Calculated properties

- K2MgGeO4 (No. 82): BLYP+U CBM effective mass 0.43 mₑ
- AgInGa (No. 46), in the unit cell of AgInSn: DFT (PBEsol) room-temperature resistivity 35.6 μΩ-cm
- MoAl2 (Cmmm), on the lattice of TaAl2: HSE06 hybrid DFT theoretical energy band gap 0.00 eV; vs measured: unstrained MoAl2 (phase not stated): band gap 0 eV (metallic, no gap)
- VFe4AlSi2 (No. 166): r2SCAN meta-GGA (remark: without LO-TO splitting) highest Γ-point phonon frequency 397 cm⁻¹